DFT results

LuAg2GaS4 (I-4)
functional: r2SCAN
formation energy from the elements: -1.00 eV/atom

AgAl4Si (I41/amd)
functional: r2SCAN
formation energy from the elements: 0.07 eV/atom

BaS2 (Immm)
functional: N12
formation energy from the elements: -1.32 eV/atom

CdMgZnSSe2 (Cc)
functional: r2SCAN
formation energy from the elements: -1.06 eV/atom

RbLi2BiCl6 (R-3)
functional: r2SCAN
formation energy from the elements: -1.76 eV/atom

In4AlP3Sb2 (Imm2)
functional: PBEsol
formation energy from the elements: -0.15 eV/atom

Cd2ThS4 (Cmmm)
functional: PBEsol
formation energy from the elements: -1.06 eV/atom

Na2Li2SrP2 (R-3m)
functional: LDA
remark: doubtful: it includes the strain energy of another functional's geometry
formation energy from the elements: -0.73 eV/atom

Cs2AgTlF6 (Fm-3m)
functional: LDA
remark: doubtful: it includes the strain energy of another functional's geometry
formation energy from the elements: -2.22 eV/atom

NaBaP (P-62m)
functional: PBEsol
formation energy from the elements: -0.81 eV/atom

WRh (Pmma)
functional: r2SCAN+D3(BJ)
formation energy from the elements: -0.15 eV/atom

CaRh2Ge2 (I4/mmm)
functional: r2SCAN
formation energy from the elements: -0.87 eV/atom

Ba2PdCu (Amm2)
functional: r2SCAN
formation energy from the elements: -0.30 eV/atom

ScTiV2P2 (I4mm)
functional: LDA
remark: doubtful: it includes the strain energy of another functional's geometry
formation energy from the elements: -1.16 eV/atom

Cs3VO2S2 (Imm2)
functional: r2SCAN
remark: doubtful: it relaxed to a cell whose proportions differ from the given one's by over 8%
formation energy from the elements: -1.88 eV/atom

AgZnSbO4 (I-4)
functional: LDA
formation energy from the elements: -1.12 eV/atom

In2GaAlS4 (I-4)
functional: LDA
remark: doubtful: it includes the strain energy of another functional's geometry
formation energy from the elements: -0.65 eV/atom

YInS3 (Cmc21)
functional: r2SCAN+D3(BJ)
formation energy from the elements: -1.64 eV/atom

Zn2SbBr (I-42d)
functional: PBEsol
formation energy from the elements: -0.28 eV/atom

MoNbCSn (P-3m1)
functional: r2SCAN+SOC
formation energy from the elements: -0.25 eV/atom

CaLaGa4 (Imm2)
functional: PET-OMat-S (machine-learned potential)
remark: doubtful: it relaxed to a cell whose proportions differ from the given one's by over 8%
formation energy from the elements: -0.57 eV/atom

Lu4NbV3Si4 (I-42m)
functional: r2SCAN
remark: doubtful
formation energy from the elements: -0.66 eV/atom

Fe5Sn (Cmmm)
functional: HSE06
formation energy from the elements: 0.01 eV/atom

Ga4NP2As (P-4m2)
functional: PBEsol
formation energy from the elements: -0.26 eV/atom